{"formula": "gaseous SeH(NH2)⁺", "case": "doublet, cation of: amidohydridoselenium", "xc": "ωB97X-D3(BJ)", "Hirshfeld charge q(Se) [e]": 0.56, "Hirshfeld (stockholder) charge of the terminal H directly attached to the central Se [e]": 0.12, "stockholder (Hirshfeld) charge on the amido ligand [e]": 0.32, "Hirshfeld ρs(Se)": 0.59, "spin population (Hirshfeld) of the terminal hydrogen attached to the central selenium": 0.01, "Hirshfeld spin population of the amido group": 0.40}
{"formula": "gaseous SeH(OtBu)", "case": "name: (tert-butoxo)hydridoselenium", "xc": "ωB97X-D3(BJ)", "Hirshfeld charge q(Se) [e]": 0.08, "Hirshfeld (stockholder) charge of the terminal H directly attached to the central Se [e]": 0.03, "Hirshfeld charge of the tert-butoxy group [e]": -0.11}
{"formula": "gaseous SeF", "case": "name: selenium monofluoride", "xc": "ωB97X-D3(BJ)", "Hirshfeld charge q(Se) [e]": 0.15, "Hirshfeld charge q(F) [e]": -0.15, "Hirshfeld ρs(Se)": 0.91, "Hirshfeld ρs(F)": 0.09}
{"formula": "gaseous SeHI", "case": "name: hydridoiodoselenium", "xc": "ωB97X-D3(BJ)", "Hirshfeld charge q(Se) [e]": -0.02, "Hirshfeld charge q(H) [e]": 0.05, "Hirshfeld charge q(I) [e]": -0.03}
{"formula": "gaseous Se(iPr)⁻", "case": "singlet, anion of: isopropylselenium", "xc": "ωB97X-D3(BJ)", "Hirshfeld charge q(Se) [e]": -0.66, "Hirshfeld charge q(iPr) [e]": -0.34}
{"formula": "gaseous Se(OEt)", "case": "name: ethoxoselenium", "xc": "ωB97X-D3(BJ)", "Hirshfeld charge q(Se) [e]": 0.06, "net Hirshfeld charge on the ethoxide ligand [e]": -0.06, "Hirshfeld ρs(Se)": 0.80, "integrated Hirshfeld spin density on the ethoxo ligand": 0.19}
{"formula": "gaseous SeH(vinyl)⁺", "case": "doublet, cation of: hydrido(vinyl)selenium", "xc": "ωB97X-D3(BJ)", "Hirshfeld charge q(Se) [e]": 0.50, "Hirshfeld (stockholder) charge of the terminal H directly attached to the central Se [e]": 0.12, "Hirshfeld charge on the vinyl group [e]": 0.38, "Hirshfeld ρs(Se)": 0.59, "spin population (Hirshfeld) of the terminal hydrogen attached to the central selenium": 0.01, "net spin population on the vinyl moiety from Hirshfeld partitioning": 0.39}
{"formula": "gaseous SeCl(NMe2)⁻", "case": "doublet, in loosely held pieces, anion of: chloro(dimethylamido)selenium", "xc": "ωB97X-D3(BJ)", "Hirshfeld charge q(Se) [e]": -0.17, "Hirshfeld charge q(Cl) [e]": -0.79, "Hirshfeld ρs(Se)": 0.54, "Hirshfeld ρs(Cl)": 0.00}
{"formula": "gaseous SeH(tBu)⁺", "case": "doublet, cation of: (tert-butyl)hydridoselenium", "xc": "ωB97X-D3(BJ)", "Hirshfeld charge q(Se) [e]": 0.54, "Hirshfeld (stockholder) charge of the terminal H directly attached to the central Se [e]": 0.11, "net Hirshfeld charge on the tert-butyl fragment [e]": 0.35, "Hirshfeld ρs(Se)": 0.89, "spin population (Hirshfeld) of the terminal hydrogen attached to the central selenium": 0.02, "Hirshfeld spin population on the tert-butyl ligand": 0.09}
{"formula": "gaseous Se(SH)2⁺", "case": "doublet, cation of: bis(sulfanyl)selenium", "xc": "ωB97X-D3(BJ)", "Hirshfeld charge q(Se) [e]": 0.41, "net Hirshfeld charge of each SH group [e]": 0.30, "Hirshfeld ρs(Se)": 0.55, "Hirshfeld spin population on each sulfanyl ligand": 0.23}
{"formula": "gaseous SeF6", "case": "name: selenium hexafluoride", "xc": "ωB97X-D3(BJ)", "Hirshfeld charge q(Se) [e]": 0.75, "Hirshfeld atomic charge of each F [e]": -0.12}
{"formula": "gaseous Se(OH)⁻", "case": "singlet, anion of: hydroxoselenium", "xc": "ωB97X-D3(BJ)", "Hirshfeld charge q(Se) [e]": -0.71, "Hirshfeld charge on the hydroxyl group [e]": -0.29}
{"formula": "gaseous SeH⁻", "case": "singlet, anion of: selenium monohydride", "xc": "ωB97X-D3(BJ)", "Hirshfeld charge q(Se) [e]": -0.94, "Hirshfeld charge q(H) [e]": -0.06}
{"formula": "gaseous SeH(iPr)⁺", "case": "doublet, cation of: hydrido(isopropyl)selenium", "xc": "ωB97X-D3(BJ)", "Hirshfeld charge q(Se) [e]": 0.57, "Hirshfeld (stockholder) charge of the terminal H directly attached to the central Se [e]": 0.12, "Hirshfeld charge q(iPr) [e]": 0.31, "Hirshfeld ρs(Se)": 0.89, "spin population (Hirshfeld) of the terminal hydrogen attached to the central selenium": 0.02, "Hirshfeld spin population on the isopropyl ligand": 0.10}
{"formula": "gaseous SeO(OH)⁺", "case": "singlet, cation of: hydroxooxoselenium", "xc": "ωB97X-D3(BJ)", "Hirshfeld charge q(Se) [e]": 0.97, "Hirshfeld (stockholder) charge of the terminal O directly attached to the central Se [e]": -0.12, "Hirshfeld charge on the hydroxyl group [e]": 0.15}
{"formula": "gaseous SeBr⁻", "case": "singlet, anion of: selenium monobromide", "xc": "ωB97X-D3(BJ)", "Hirshfeld charge q(Se) [e]": -0.66, "Hirshfeld charge q(Br) [e]": -0.34}
{"formula": "gaseous SeHBr", "case": "name: bromohydridoselenium", "xc": "ωB97X-D3(BJ)", "Hirshfeld charge q(Se) [e]": 0.02, "Hirshfeld charge q(H) [e]": 0.05, "Hirshfeld charge q(Br) [e]": -0.08}
{"formula": "gaseous SeOCl", "case": "name: chlorooxoselenium", "xc": "ωB97X-D3(BJ)", "Hirshfeld charge q(Se) [e]": 0.39, "Hirshfeld charge q(O) [e]": -0.28, "Hirshfeld charge q(Cl) [e]": -0.11, "Hirshfeld ρs(Se)": 0.54, "Hirshfeld ρs(O)": 0.41, "Hirshfeld ρs(Cl)": 0.06}
{"formula": "gaseous SeF2", "case": "name: selenium difluoride", "xc": "ωB97X-D3(BJ)", "Hirshfeld charge q(Se) [e]": 0.32, "Hirshfeld atomic charge of each F [e]": -0.16}
{"formula": "gaseous SeHMe⁻", "case": "doublet, in loosely held pieces, anion of: hydrido(methyl)selenium", "xc": "ωB97X-D3(BJ)", "remark": "the ion is at best metastable", "Hirshfeld charge q(Se) [e]": -0.78, "Hirshfeld ρs(Se)": 0.10}
{"formula": "gaseous SeO(OH)2⁻", "case": "doublet, in loosely held pieces, anion of: dihydroxooxoselenium", "xc": "ωB97X-D3(BJ)", "Hirshfeld charge q(Se) [e]": 0.13, "Hirshfeld ρs(Se)": 0.55}
{"formula": "gaseous Se(NMe2)2⁻", "case": "doublet, anion of: bis(dimethylamido)selenium", "xc": "ωB97X-D3(BJ)", "remark": "the ion is at best metastable", "Hirshfeld charge q(Se) [e]": -0.17, "Hirshfeld charge on each NMe2 ligand [e]": -0.42, "Hirshfeld ρs(Se)": 0.43, "Hirshfeld spin population on each NMe2 ligand": 0.29}
{"formula": "gaseous SeO2F", "case": "name: fluorodioxoselenium", "xc": "ωB97X-D3(BJ)", "Hirshfeld charge q(Se) [e]": 0.68, "Hirshfeld atomic charge of each O [e]": -0.27, "Hirshfeld charge q(F) [e]": -0.14, "Hirshfeld ρs(Se)": 0.28, "Hirshfeld spin density on each oxygen atom": 0.33, "Hirshfeld ρs(F)": 0.07}
{"formula": "gaseous Se(iPr)Cl⁻", "case": "doublet, anion of: chloro(isopropyl)selenium", "xc": "ωB97X-D3(BJ)", "Hirshfeld charge q(Se) [e]": -0.20, "Hirshfeld charge q(iPr) [e]": -0.23, "Hirshfeld charge q(Cl) [e]": -0.57, "Hirshfeld ρs(Se)": 0.70, "Hirshfeld spin population on the isopropyl ligand": 0.05, "Hirshfeld ρs(Cl)": 0.25}
{"formula": "gaseous SeF5", "case": "name: selenium pentafluoride", "xc": "ωB97X-D3(BJ)", "Hirshfeld charge q(Se) [e]": 0.71, "lowest Hirshfeld partial charge on any F atom [e]": -0.15, "maximum F partial atomic charge (Hirshfeld) [e]": -0.10, "Hirshfeld ρs(Se)": 0.40, "lowest spin population on an individual fluorine atom from Hirshfeld analysis": -0.01, "maximum Hirshfeld spin population ρs(F)": 0.15}
{"formula": "gaseous Se(OEt)⁻", "case": "singlet, anion of: ethoxoselenium", "xc": "ωB97X-D3(BJ)", "Hirshfeld charge q(Se) [e]": -0.61, "net Hirshfeld charge on the ethoxide ligand [e]": -0.39}
{"formula": "gaseous SeEtF", "case": "name: ethylfluoroselenium", "xc": "ωB97X-D3(BJ)", "Hirshfeld charge q(Se) [e]": 0.16, "ethyl ligand charge (Hirshfeld) [e]": 0.03, "Hirshfeld charge q(F) [e]": -0.18}
{"formula": "gaseous SeHF", "case": "name: fluorohydridoselenium", "xc": "ωB97X-D3(BJ)", "Hirshfeld charge q(Se) [e]": 0.13, "Hirshfeld charge q(H) [e]": 0.05, "Hirshfeld charge q(F) [e]": -0.18}
{"formula": "gaseous SeO2Cl", "case": "name: chlorodioxoselenium", "xc": "ωB97X-D3(BJ)", "Hirshfeld charge q(Se) [e]": 0.61, "Hirshfeld atomic charge of each O [e]": -0.28, "Hirshfeld charge q(Cl) [e]": -0.05, "Hirshfeld ρs(Se)": 0.27, "Hirshfeld spin density on each oxygen atom": 0.29, "Hirshfeld ρs(Cl)": 0.16}
{"formula": "gaseous Se(NEtMe)(OH)", "case": "name: (ethylmethylamido)(hydroxo)selenium", "xc": "ωB97X-D3(BJ)", "Hirshfeld charge q(Se) [e]": 0.16, "net charge on the NEtMe moiety from Hirshfeld population analysis [e]": -0.03, "Hirshfeld charge on the hydroxyl group [e]": -0.14}
{"formula": "gaseous SeCl⁺", "case": "triplet, cation of: selenium monochloride", "xc": "ωB97X-D3(BJ)", "Hirshfeld charge q(Se) [e]": 0.72, "Hirshfeld charge q(Cl) [e]": 0.28, "Hirshfeld ρs(Se)": 1.59, "Hirshfeld ρs(Cl)": 0.41}
{"formula": "gaseous Se(NH2)(NEtMe)⁺", "case": "doublet, cation of: amido(ethylmethylamido)selenium", "xc": "ωB97X-D3(BJ)", "remark": "the ion is at best metastable", "Hirshfeld charge q(Se) [e]": 0.43, "stockholder (Hirshfeld) charge on the amido ligand [e]": 0.12, "net charge on the NEtMe moiety from Hirshfeld population analysis [e]": 0.45, "Hirshfeld ρs(Se)": 0.36, "Hirshfeld spin population of the amido group": 0.03, "spin population on the NMeEt fragment from Hirshfeld analysis": 0.61}